| crystal | case | functional | remark | common logarithm of the upper bound to the total one-step unimolecular thermal decomposition rate in s⁻¹ at 100 °C | common logarithm of the upper bound to the total one-step unimolecular thermal decomposition rate in s⁻¹ at 200 °C | common logarithm of the upper bound to the total one-step unimolecular thermal decomposition rate in s⁻¹ at 300 °C | common logarithm of the upper bound to the total one-step unimolecular thermal decomposition rate in s⁻¹ at 400 °C | lower-limit temperature for total one-step unimolecular decomposition at 0.01 s⁻¹ [°C] |
|---|---|---|---|---|---|---|---|---|
| gaseous Cu(P(CH3)3)Cp | 10 Pa diluted in 100 Pa N₂ | unimolecular rate theory on CCSD(T)//PBE0-D3(BJ) | the same calculation in ωB97M-V missed its lab check on main-group rates | -15.0 | -8.1 | -3.6 | -0.4 | 345 |